First-principles data

| crystal | space group | theory | result |
|---|---|---|---|
| monoclinic CsPN₂ | C2/c | strained cells' levels (r²SCAN, without spin-orbit coupling) | hole deformation potential 1.5 eV |
| (001)-oriented tetragonal MgTi₄N₅ surface | I4/m | r2SCAN | surface energy σ 1.44 J m-2 |